Calculated properties

- amorphous indium gallium zinc oxide with an atomic ratio of In:Ga:Zn = 2:3:1, O atom (of a hydroxyl; neighbours Ga at 1.94 Å (which has 5 O), Zn at 2.04 Å (6 O); H at 0.981 Å; 0.98 Å from the defect) at interstitial H (charge -1; as a hydroxyl; nearest metals Ga at 2.4 Å, Zn at 2.6 Å, In at 2.8 Å, Ga at 3.0 Å and Ga at 3.1 Å): LAK on r2SCAN geometries (remark: such values missed their lab check; a learned potential made the glass; metals trap two of the electrons, and in HSE06 such forms are almost never as stable as charge +1; includes a lasting rearrangement of the glass) ¹⁷O quadrupolar coupling constant C_Q -5.72 MHz, asymmetry parameter η of the electric field gradient tensor 0.55
- amorphous indium zinc oxide with an atomic In:Zn ratio of 1:2, O atom (bonded to 2 In and 3 Zn; 2.96 Å from the defect) at interstitial H (charge -1; as H on metal; nearest metals Zn at 1.6 Å, Zn at 1.7 Å, In at 2.8 Å, Zn at 2.8 Å and Zn at 3.3 Å): LAK on r2SCAN geometries (remark: such values missed their lab check; a learned potential made the glass; usually not the lowest form at this charge) ¹⁷O quadrupolar coupling constant C_Q -3.10 MHz